DFT results

With DD-PBE0 on HSE06 geometries, we obtain for the Ca–Cl complex (CaAl–ClO) in α-Al2O3 [R-3c] (charge +2, spin 1, about C1 symmetry, nucleus: Ca with 7 O at 2.09 to 2.84 Å and 1 Cl at 2.50 Å, part of the defect, 4.04 Å from the atom with the most spin) (remark: the isotropic part lacks core polarization) an isotropic ⁴³Ca hyperfine coupling a of -11.8 MHz and an axial ⁴³Ca hyperfine coupling b (A∥ = a + 2b) of -1.78 MHz. Calculations on the B–Ca complex (BAl–CaAl) in aluminum nitride AlN (charge 0, spin 1/2, about Cs symmetry, nucleus: Ca with 4 N at 2.19 to 2.26 Å, part of the defect, 3.0 Å from the atom with the most spin) with PBEsol on HSE06 geometries (remark: the isotropic part lacks core polarization) yield an isotropic ⁴³Ca hyperfine coupling a of 0.30 MHz and an axial ⁴³Ca hyperfine coupling b (A∥ = a + 2b) of -0.43 MHz. With DD-PBE0 on HSE06 geometries, we obtain for the Ca–Cd complex (CaGa–CdGa) in gallium nitride GaN (charge +1, spin 3/2, about C1 symmetry, nucleus: Ca with 4 N at 2.19 to 2.26 Å, part of the defect, 2.26 Å from the atom with the most spin) (remark: a state with opposed spins is lower; the ground state is unsure; the isotropic part lacks core polarization) an isotropic ⁴³Ca hyperfine coupling a of -5.18 MHz and an axial ⁴³Ca hyperfine coupling b (A∥ = a + 2b) of -1.94 MHz. Calculations on Ca on Hf's site next to Nb on Hf's site in monoclinic HfO2 [P21/c] (charge -2, spin 1/2, about C1 symmetry, nucleus: Ca with 7 O at 2.21 to 2.41 Å, part of the defect, 3.26 Å from the atom with the most spin) with r2SCAN on HSE06 geometries (remark: the isotropic part lacks core polarization) yield an isotropic ⁴³Ca hyperfine coupling a of -0.28 MHz and an axial ⁴³Ca hyperfine coupling b (A∥ = a + 2b) of -0.13 MHz. Calculations on the Ca–Zr complex (CaY–ZrY) in C-type Y2O3 (charge -1, spin 1/2, on the Y site with 6 O at a mean 2.28 Å and the Y site with 6 O at a mean 2.28 Å, about C1 symmetry, nucleus: Ca with 6 O at 2.35 to 2.44 Å, part of the defect, 3.57 Å from the atom with the most spin) with r2SCAN on HSE06 geometries (remark: the isotropic part lacks core polarization) yield an isotropic ⁴³Ca hyperfine coupling a of -0.51 MHz and an axial ⁴³Ca hyperfine coupling b (A∥ = a + 2b) of -0.04 MHz.